First-principles data

Mn5Ir4 (I4/mmm), at 6 GPa by PBEsol (remark: not the ground state; doubtful: the run may have ended in a false, metastable or unconverged electronic or spin state) -> near-Fermi-level density of states (DOS, window half-width ≈ 0.2 eV) 1.204 states/eV per atom, spin polarisation near the Fermi level 6.67 %, largest single-site spin moment (m_max) 2.102 Bohr magnetons
Pd₂ZrAg (P6₃/mmc) by optPBE-vdW -> near-Fermi-level density of states (DOS, window half-width ≈ 0.2 eV) 0.513 states/eV per atom, isotropic shear modulus μ (Hill approximation) 30.47 GPa, Young's modulus E in the Hill approximation 84.93 GPa, c11 184.6 GPa, c12 119.8 GPa, c13 96.70 GPa
Cu₂Ag₂Ru₃ (I4mm) by optB88-vdW -> near-Fermi-level density of states (DOS, window half-width ≈ 0.2 eV) 1.025 states/eV per atom
CdPd₅Sb (P4/mmm) by HSE06 -> near-Fermi-level density of states (DOS, window half-width ≈ 0.2 eV) 0.233 states/eV per atom
Ti₃S₃Se₂Te (P3m1), fixed Mo₃S₃Se₂Te cell by LDA -> near-Fermi-level density of states (DOS, window half-width ≈ 0.2 eV) 0.777 states/eV per atom
AuInSb (F4̄3m) by OFR2 -> near-Fermi-level density of states (DOS, window half-width ≈ 0.2 eV) 0.549 states/eV per atom, average Fermi velocity 7.939 10⁵ m/s
AlGa₆Hg (P4/mmm), under an applied pressure of 10 GPa by r²SCAN (remark: doubtful) -> near-Fermi-level density of states (DOS, window half-width ≈ 0.2 eV) 0.293 states/eV per atom
V5RhGa2 (P-4m2) by LDA -> near-Fermi-level density of states (DOS, window half-width ≈ 0.2 eV) 0.702 states/eV per atom
SnHfS₂Te₂ (P3̄m1), +2% biaxial strain in (0001), no Poisson relaxation by r²SCAN+rVV10 -> near-Fermi-level density of states (DOS, window half-width ≈ 0.2 eV) 0.156 states/eV per atom
FeRuBa₂S₆ (Fm3̄m) by WC -> near-Fermi-level density of states (DOS, window half-width ≈ 0.2 eV) 0.923 states/eV per atom, spin polarisation near the Fermi level -7.48 %, largest single-site spin moment (m_max) 2.775 Bohr magnetons
Mn₄WTi₅ (P4/mmm), under an applied pressure of 16 GPa by r²SCAN -> near-Fermi-level density of states (DOS, window half-width ≈ 0.2 eV) 0.984 states/eV per atom
ReTi₂SSe₅ (Cm), fixed Mo₂ReSSe₅ cell by rev-vdW-DF2 -> near-Fermi-level density of states (DOS, window half-width ≈ 0.2 eV) 0.761 states/eV per atom